Simulation summary

Q: What does r2SCAN give for Ba3SrTa2O9 [P-3m1] (under biaxial strain of -1% in the (0001) plane)?
A: The energy relative to the unstrained structure is 1.964 meV per atom and the average in-plane normal stress (+ tensile, − compressive) is -2.035 GPa.

Q: What does r2SCAN+D3(BJ) give for SiCl4 [I-43m]?
A: The minimum optical phonon frequency ω_min at the Γ point (imaginary modes negative) is 45.34 cm⁻¹.

Q: What does N12 give for MgMn2Au2Sn [Imm2] (remark: not the ground state; doubtful: it relaxed to a cell whose proportions differ from the given one's by over 8%)?
A: The density of states N(E) averaged over approximately EF ± 0.4 eV is 0.848 states/eV per atom, the spin polarization near EF is -40.80 %, the highest spin magnetic moment among all atomic sites is 3.276 Bohr magnetons and the MgMn4Sn–MgAu4Sn mixing energy (F-43m endmembers as reference) is 127.5 meV per atom.

Task: estimate the PBEsol result for Fr2TlIn3Cl6 [Amm2] (remark: doubtful: the cells may differ in a second way, such as a distortion that only some of them made, so their differences needn't come from the stated change).
Answer: calculated energy gap 1.89 eV

Q: What does PBEsol give for BaSr3ZnCd [Amm2]?
A: The formation energy from the elements is -0.16 eV/atom.

Q: What does HSE06 give for CuAgMnSiTe4 [I-4]?
A: The highest spin magnetic moment among all atomic sites is 4.655 Bohr magnetons.

Q: What does LDA give for HfRhBi [F-43m]?
A: The electron band mass is 0.20 m_0.

Task: estimate the LDA result for ScTaO4 [Cmmm].
Answer: formation energy from the elements -3.54 eV/atom

Q: What does PBEsol give for RbLiBr2 [Immm] (under an applied pressure of 6 GPa) (remark: without LO-TO splitting)?
A: The maximum zone-center phonon frequency (no LO-TO splitting) is 470 cm⁻¹.

Task: estimate the r2SCAN result for ZnHfO3 [R3c].
Answer: static k value 27.8

Task: estimate the r2SCAN result for Pb3CdSn2S6 [C2/m] (remark: doubtful).
Answer: electron band mass 0.20 m_0

Q: What does LDA give for Hf3TaS6TeSe [Cm] (remark: doubtful: it includes the strain energy of another functional's geometry)?
A: The formation energy from the elements is -1.38 eV/atom.

Q: What does HSE06 give for Nb2WMoC4 [P3m1]?
A: The density of states N(E) averaged over approximately EF ± 0.2 eV is 0.343 states/eV per atom.

Q: What does r2SCAN give for ZnAlAsS [R3m] (under biaxial strain of -3.6% in the (0001) plane)?
A: The V/N is 20.1 Å3/atom.

Task: estimate the r2SCAN result for MoGeO2 [C2/m] (under biaxial strain of -2% in the (010) plane).
Answer: a-axis lattice constant 4.753 angstrom, lattice parameter b 2.838 angstrom, c 6.966 angstrom, D_calc 7.280 g/cc, average distance from each atom to its closest neighbor 2.063 angstrom and shortest center-to-vertex distance in the Mo coordination polyhedron 2.092 angstrom

Q: What does r2SCAN give for CuAg2O [C2/m]?
A: The formation energy from the elements is -0.16 eV/atom.

Task: estimate the r2SCAN+D3(BJ)-ATM result for KLiNb2O6 [R3m].
Answer: electron band mass 0.86 m_0

Task: estimate the MACE-MPA-0 (machine-learned potential) result for ScAgAl [P-6m2].
Answer: V/N 19.3 Å3/atom

Q: What does r2SCAN give for TaNbCo6Al4 [I4/mmm] (-2.25% biaxial strain in the (001) plane)?
A: The minimum optical phonon frequency ω_min at the Γ point (imaginary modes negative) is 106.2 cm⁻¹.

Task: estimate the HSE06+D3(BJ) result for 4Hb-TaS2 [P63/mmc] (-0.5% biaxial strain in the (0001) plane).
Answer: calculated energy gap 0.00 eV

Task: estimate the PET-MAD-S 1.6 (machine-learned potential) result for Nb4AlC2P [P-6m2].
Answer: formation energy from the elements -0.77 eV/atom

Q: What does r2SCAN give for LiAgGa2Te4 [I-4]?
A: The calculated smallest direct gap is 1.480 eV.

Q: What does PBEsol give for NaK2Rb2F5 [C2/m]?
A: The calculated energy gap is 5.82 eV.

Q: What does BEEF-vdW give for Sn3SSe3Te2 [P3m1]?
A: The formation energy from the elements is -0.23 eV/atom.